At the GLLB-SC level, B1 magnesium sulphide (-2% isotropic strain within the (001) plane) shows a hole effective mass (harmonic mean over directions) of 0.563 m₀.
At the mBJ level, H2CdSiO4 (No. 6) shows a hole effective mass (harmonic mean over directions) of 1.553 m₀.